Task: estimate the DFT-r2SCAN result for Cs3Au3Sb2 (space group Cmce, orthorhombic).
Answer: D_calc 6.36 g/cm3 and energy above the lowest-energy combination of other phases -47 meV atom⁻¹

Task: estimate the r²SCAN+U result for CoVSiO5 (space group Cc, monoclinic).
Answer: D_calc 4.05 g/cm3

Q: What does DFT-r2SCAN give for Rb3Mn4CuP4 (space group Amm2, orthorhombic)?
A: The D_calc is 4.11 g/cm3, the energy above the lowest-energy combination of other phases is 151 meV atom⁻¹, the cohesive energy is 3.17 eV atom⁻¹ and the density of states at the Fermi energy is 0.06 per eV per atom.

Q: What does DFT-r2SCAN give for CaLaNi10H (space group Cmmm)?
A: The D_calc is 7.63 g/cm3, the energy above the lowest-energy combination of other phases is 50 meV atom⁻¹, the cohesive energy is 4.38 eV atom⁻¹ and the density of states at the Fermi energy is 0.76 per eV per atom.

Q: What does DFT-r2SCAN give for HfIr2Be (space group Fm-3m, cubic)?
A: The D_calc is 16.40 g/cm3, the energy above the lowest-energy combination of other phases is 182 meV atom⁻¹, the cohesive energy is 6.87 eV atom⁻¹ and the density of states at the Fermi energy is 0.05 per eV per atom.

Q: What does r²SCAN+rVV10 give for AlCrSe3 (space group P-3m1, trigonal)?
A: The D_calc is 4.64 g/cm3, the energy above the lowest-energy combination of other phases is 54 meV atom⁻¹ and the cohesive energy is 4.00 eV atom⁻¹.

Q: What does DFT-PBE give for DySCl (space group R-3m, rhombohedral)?
A: The D_calc is 4.39 g/cm3 and the energy above the lowest-energy combination of other phases is 109 meV atom⁻¹.

Task: estimate the r²SCAN+rVV10 result for Sr6Bi2AsN (space group Fm-3m, cubic).
Answer: D_calc 5.17 g/cm3 and cohesive energy 3.56 eV atom⁻¹

Q: What does r²SCAN+rVV10 give for ordered Cd0.5Zn0.5Cl2 (space group C2/m, monoclinic)?
A: The D_calc is 3.67 g/cm3, the energy above the lowest-energy combination of other phases is 16 meV atom⁻¹ and the cohesive energy is 2.79 eV atom⁻¹.

Task: estimate the r²SCAN+rVV10 result for Zr6SiI12 (space group R-3).
Answer: D_calc 5.52 g/cm3, energy above the lowest-energy combination of other phases 65 meV atom⁻¹ and cohesive energy 4.11 eV atom⁻¹

Q: What does DFT (LDA) give for Ca2InGa3P4 (space group P3m1, trigonal)?
A: The D_calc is 4.23 g/cm3 and the density of states at the Fermi energy is 0.01 per eV per atom.

Q: What does DFT-r2SCAN give for Rb2Mn3O4 (space group C2/c, monoclinic)?
A: The D_calc is 4.67 g/cm3 and the cohesive energy is 4.25 eV atom⁻¹.

Task: estimate the DFT-PBE result for CsGeF5 (space group R-3c, rhombohedral).
Answer: D_calc 3.43 g/cm3, energy above the lowest-energy combination of other phases -15 meV atom⁻¹ and cohesive energy 4.10 eV atom⁻¹

Task: estimate the DFT-r2SCAN result for L12 Pt3Pb (no spin).
Answer: D_calc 19.19 g/cm3, cohesive energy 5.08 eV atom⁻¹ and density of states at the Fermi energy 0.29 per eV per atom

Task: estimate the r²SCAN+rVV10 result for NaAgTe (space group Pnma).
Answer: D_calc 5.80 g/cm3, energy above the lowest-energy combination of other phases -44 meV atom⁻¹ and cohesive energy 2.90 eV atom⁻¹

Q: What does DFT-r2SCAN give for NaMgPtH6 (space group F-43m, cubic)?
A: The D_calc is 5.22 g/cm3, the energy above the lowest-energy combination of other phases is 135 meV atom⁻¹, the cohesive energy is 2.73 eV atom⁻¹ and the density of states at the Fermi energy is 0.19 per eV per atom.

Task: estimate the DFT-r2SCAN result for YFeCo4 (space group P6/mmm, hexagonal).
Answer: D_calc 7.52 g/cm3, energy above the lowest-energy combination of other phases 48 meV atom⁻¹, cohesive energy 4.73 eV atom⁻¹ and density of states at the Fermi energy 0.96 per eV per atom

Q: What does DFT-r2SCAN give for Y2Cu2O5 (space group Pnn2, orthorhombic)?
A: The D_calc is 5.39 g/cm3, the energy above the lowest-energy combination of other phases is 32 meV atom⁻¹ and the cohesive energy is 5.82 eV atom⁻¹.

Task: estimate the DFT-r2SCAN result for KOH·2H2O (space group Pmm2, orthorhombic).
Answer: D_calc 1.90 g/cm3, energy above the lowest-energy combination of other phases 39 meV atom⁻¹ and cohesive energy 3.52 eV atom⁻¹

Task: estimate the r²SCAN+rVV10 result for α-silver orthovanadate.
Answer: D_calc 6.46 g/cm3, energy above the lowest-energy combination of other phases -38 meV atom⁻¹ and cohesive energy 4.50 eV atom⁻¹

Task: estimate the DFT-r2SCAN result for Mg2Pd2Sn (space group P-3m1, trigonal).
Answer: D_calc 6.56 g/cm3, cohesive energy 3.53 eV atom⁻¹ and density of states at the Fermi energy 0.385 per eV per atom

When P5N5Cl10 (phase not stated) is measured, the density is 1.98 g/cm³ (orthorhombic).
Task: estimate the r²SCAN+D4 result for P5N5Cl10 (space group P1, triclinic).
Answer: D_calc 1.99 g/cm3 and energy above the lowest-energy combination of other phases 53 meV atom⁻¹

Q: What does DFT-r2SCAN give for Pb2Cu5O8 (space group Imm2, orthorhombic)?
A: The D_calc is 6.93 g/cm3, the energy above the lowest-energy combination of other phases is 61 meV atom⁻¹ and the cohesive energy is 4.00 eV atom⁻¹.

Task: estimate the DFT-r2SCAN result for K3VSnAs4 (space group P21, monoclinic).
Answer: D_calc 3.41 g/cm3, energy above the lowest-energy combination of other phases 110 meV atom⁻¹ and cohesive energy 2.91 eV atom⁻¹